Computed values

With LC-ωPBE-D3(BJ)/SMD//B3LYP-D4, we obtain for aqueous-phase scission of the silicon–oxygen bond in Si(OSiH3)2(OH)-OSiH3 (a molecular model for SiO2) by the NH2O⁻ ion (extra explicit waters: 3, etchant: 1 M, mechanism: associative) (remark: this method missed its lab check) a relative Gibbs energy of the adduct INT2 (25 °C, separated reactants as zero) of 22.2 kJ mol⁻¹.
With r2SCAN-D4/SMD//B3LYP-D4, we obtain for the aqueous cleavage of the Si-N bond of Si(NHSiH3)2(OH)-NHSiH3 (a cluster model of silicon nitride) by HF with HCl (3 further explicit waters, etchant at 1 mol/L, its parts already together, associative path) (remark: this method missed its lab check) a relative Gibbs energy of the adduct INT2 (25 °C, separated reactants as zero) of -14.2 kJ mol⁻¹ and a relative free energy ΔG of the adduct INT3 at 25 °C with the separated reactants as reference of -30.8 kJ mol⁻¹.
With PBE0-D3(BJ)/SMD//B3LYP-D4, we obtain for hydrolysis of Si(OSiH3)2F–OSiH3 (a cluster mimicking SiO2) at the Si–O bond promoted by H3PO4(aq) (extra explicit waters: 3, etchant: 1 M, mechanism: associative) (remark: this method missed its lab check) a relative Gibbs energy of the adduct INT2 (25 °C, separated reactants as zero) of 52.4 kJ mol⁻¹.
With ωB97M-V/SMD//B3LYP-D4, we obtain for the splitting of Sn(OH)3-OSn(OH)3 (SnO2 model cluster) at the Sn–O bond by H2O2 (its O–O bond remaining unbroken) under aqueous conditions (3 additional explicit H₂O, etchant at 1 mol L⁻¹, path starting with binding of the new group at the metal center) (remark: this method missed its lab check; includes the metal's uptake of water; the metal may hold too few waters; forms with a further bridge, which can be much lower, were left out) a G(INT2) − G(separated reactants) at 25 °C (bond intact, new non-aqua ligand on the metal) of -79.0 kJ mol⁻¹, a ΔG(TS3, Sn–O cleavage) vs. separated reactants at 25 °C of -38.5 kJ mol⁻¹ and a G_rel of the product complex (25 °C, reference: infinitely separated reactants) of -51.5 kJ mol⁻¹.